Simulation summary

r2SCAN+rVV10 predicts that the band of the symmetric Ge-H stretch of GeH3 bonded to Ge (one mode per cell) at the reacting site after the step Ge2H6(g) → GeH3* + GeH3* (at neighbouring atoms of two dimers in one row (bare Si and bare Ge)) on otherwise H-covered Si(001)-2×1 (2.4 nm² cell) (remark: the product may have lower forms) has an average interatomic distance in the bonds that stretch of 1.529 Å and a bond-projected interatomic force constant in Cartesian coordinates of 15.7 eV/Å².

rev-vdW-DF2 predicts that the band of the O-H stretch of weakly hydrogen-bonded OH bonded to Si (one mode per cell) at the reacting site after the step O-H* + SiMe3Cl → O-SiMe2Cl* + CH4 on amorphous SiO2 with a surface OH density of 4.1 nm⁻² (slab model with a cell area of 1.5 nm²) (remark: one small patch, and a learned potential made the glass; the product may have lower forms) has an average interatomic distance in the bonds that stretch of 0.985 Å.

PBEsol predicts that the band of the Mo-F stretch of F bonded to Mo and Ru (mixed with the skeletal bend at Ru bonded to F, Mo and 9 Ru; one mode per cell) at the reacting site after the step MoF6 → MoF5* + F* on clean Ru(0001) (slab model with a cell area of 1.0 nm²) (remark: the product may have lower forms) has an average interatomic distance in the bonds that stretch of 1.974 Å.

r2SCAN+rVV10 predicts that the band of the C-H stretch of CH3 bonded to N (the 3rd highest in wavenumber of 3 such; one mode per cell) at the reacting site after the step N-H* + Hf(NMe2)4 → N-Hf(NMe2)3* + HNMe2 on AlN(10-10) with NH2 and H coadsorbed one per site on all first-layer Al and N atoms respectively (slab model with a cell area of 0.9 nm²) (remark: the product may have lower forms) has an average interatomic distance in the bonds that stretch of 1.108 Å.

r2SCAN+rVV10 predicts that the band of the O-H stretch of OH bonded to Si (4 modes per cell) on Si0.5Ge0.5(100), with OH on each dimer's Si and H on its Ge, on alternate sides of the row (1.2 nm² cell) (remark: one random arrangement of the alloy) has an average interatomic distance in the bonds that stretch of 0.962 Å and a bond-projected interatomic force constant in Cartesian coordinates of 49.6 eV/Å².

r2SCAN+rVV10 gives the band of the Hf-Cl stretch of Cl bonded to Hf (2 modes per cell) at the reacting site after the step HfCl4 → HfCl3* + Cl* on Ge(100)-p(2×2) (clean, buckled dimers) (slab model with a cell area of 1.3 nm²) (remark: the product may have lower forms) an average interatomic distance in the bonds that stretch of 2.296 Å and a bond-projected interatomic force constant in Cartesian coordinates of 15.7 eV/Å².

rev-vdW-DF2 predicts that the band of the O-H stretch of OH bonded to two Al (one mode per cell) at the reacting site before the step O-H* + O-MoF5* → (O)2MoF4* + HF (earlier: MoF6 binds at O-H and loses F as HF) on hydroxylated (0001) surface of α-Al2O3 at a bridging OH coverage of 15.3 nm⁻² (slab model with a cell area of 1.4 nm²) has an average interatomic distance in the bonds that stretch of 0.968 Å.

rev-vdW-DF2 predicts that the band of the Si-N stretch of NH2 bonded to Si (mixed with the motion of the slab's own bonds; one mode per cell) at the reacting site before the step N-H* + SiMe3Cl → N-SiMe3* + HCl on β-Si3N4(0001) with 6.0 NH2 and 6.0 NH per nm² (1.5 nm² cell) has an average interatomic distance in the bonds that stretch of 1.741 Å.

r2SCAN+rVV10 predicts that the band of the O-H stretch of OH bonded to two Zr (5 modes per cell) at the reacting site before the step O-H* + HfCl4 → O-HfCl3* + HCl on hydroxylated monoclinic ZrO2(-111) slab carrying 4.5 bridging OH groups per square nanometer (slab model with a cell area of 1.3 nm²) has an average interatomic distance in the bonds that stretch of 0.964 Å and a bond-projected interatomic force constant in Cartesian coordinates of 48.3 eV/Å².

r2SCAN+rVV10 gives the band of the Hf-O stretch of O bonded to C and Hf (mixed with the antisymmetric Hf-O stretch of O bonded to C and two Hf; one mode per cell) at the reacting site after the step O-H* + Hf(OMe)4 → O-Hf(OMe)3* + MeOH on hydroxylated m-HfO2(-111) (2.3 terminal OH and 2.3 μ-OH per nm²) (slab model with a cell area of 1.3 nm²) (remark: the product may have lower forms) an average interatomic distance in the bonds that stretch of 1.936 Å, a bond-projected interatomic force constant in Cartesian coordinates of 21.4 eV/Å² and a band composition (share of the assigned motion) of 35 %.

PBEsol predicts that the band of the symmetric Mo-O stretch of O bonded to In and Mo (mixed with the skeletal bend at In bonded to six O; one mode per cell) at the reacting site after the step O-H* + MoO2Cl2 → O-MoO2Cl* + HCl on hydroxylated bixbyite-phase In2O3(111) with 3.4 × 10¹⁴ bridging OH per cm² (slab model with a cell area of 1.8 nm²) (remark: the product may have lower forms) has an average interatomic distance in the bonds that stretch of 1.731 Å.

r2SCAN+rVV10 predicts that the band of the symmetric C-H stretch of CH3 bonded to C (one mode per cell) at the reacting site after the step EtSH → SEt* + H* (EtSH dissociates at a bond to H) on clean Cu(111) (slab model with a cell area of 0.9 nm²) (remark: the product may have lower forms) has an average interatomic distance in the bonds that stretch of 1.096 Å and a bond-projected interatomic force constant in Cartesian coordinates of 29.0 eV/Å².

r2SCAN+rVV10 predicts that the band of the O-H stretch of weakly hydrogen-bonded OH bonded to three La (one mode per cell) on (0001)-oriented hexagonal La2O3 with a hydroxylated surface (OH coverage: 10.0 nm⁻²) (slab model with a cell area of 1.2 nm²) (remark: one of several forms of this termination) has an average interatomic distance in the bonds that stretch of 0.966 Å, a bond-projected interatomic force constant in Cartesian coordinates of 47.6 eV/Å² and a H-bond length d(H···O) of 2.23 Å.